First-principles data

Formula  Symmetry  Method  Remark  Theoretical bandgap [eV]
orthorhombic K2Cu2HfTe4  C222  HSE06 hybrid DFT  -  1.95
orthorhombic Ca2NiSi3  C222_1  r2SCAN meta-GGA  -  0.00
Li2PrAlO4  I-42m  HSE06 hybrid DFT  4f levels left out  6.21
monoclinic LaGaTe2  P2_1/m  HSE06 hybrid DFT  -  1.55